Q: What does MGGAC give for tetragonal ordered Cr2As0.5P0.5 (P4/mmm) (1 + 1 superlattice) (remark: not the ground state)?
A: The total magnetic moment per atom is 2.04 Bohr magnetons per atom.

Q: What does OFR2 give for Cr2Co2AlGa (Amm2) (1 + 1 superlattice)?
A: The total magnetic moment per atom is 0.07 Bohr magnetons per atom.

Task: estimate the HSE03 result for cubic MgNbFe2 (Fm-3m).
Answer: total magnetic moment per atom 1.27 Bohr magnetons per atom

Task: estimate the PBEsol result for tetragonal Fe3Ir4Cu (P4/mmm) (remark: not the ground state).
Answer: total magnetic moment per atom 0.69 Bohr magnetons per atom

Task: estimate the AM05 result for tetragonal Co2Cu (I4/mmm).
Answer: total magnetic moment per atom 0.99 Bohr magnetons per atom

Task: estimate the PBEsol result for tetragonal MnCoFe2 (P4/mmm) (1 + 1 superlattice).
Answer: total magnetic moment per atom 1.85 Bohr magnetons per atom

Task: estimate the PBEsol result for triclinic Ag2AlFeCl6I2 (P1) (2 + 2 superlattice).
Answer: total magnetic moment per atom 0.42 Bohr magnetons per atom

Task: estimate the r2SCAN result for tetragonal CrCoCuIn (P4/nmm) (1 + 1 superlattice) (remark: doubtful: it relaxed to a cell whose proportions differ from the given one's by over 8%).
Answer: total magnetic moment per atom 1.11 Bohr magnetons per atom

Q: What does PBEsol+SOC give for rhombohedral RbEuO2 (R-3m)?
A: The total magnetic moment per atom is 1.49 Bohr magnetons per atom.

Task: estimate the SOGGA result for monoclinic Co4NiPt (P2_1/m) (4 + 4 superlattice).
Answer: total magnetic moment per atom 1.30 Bohr magnetons per atom

Task: estimate the v2-sregTM result for tetragonal MnRu2Sb (P4/mmm).
Answer: total magnetic moment per atom 0.99 Bohr magnetons per atom

Task: estimate the r2SCAN result for MnFe (Pm-3m).
Answer: total magnetic moment per atom 1.54 Bohr magnetons per atom